Computed values

| compound | system | theory | remark | Ru 3d5/2 relative binding energy (substrate line set to zero) [eV] |
|---|---|---|---|---|
| clean (110)-oriented RuAl surface | surface Ru atom (bonded to 6 Al and 4 Ru, and to N of the adsorbate; 0.2 Å above the adsorbate-free surface's top heavy atom) beside intact adsorbed tBuNH2, surface coverage 1.00 nm⁻² | RPBE ΔSCF on r2SCAN+rVV10 geometries | its lab check passed, but had no case like this | 0.17 |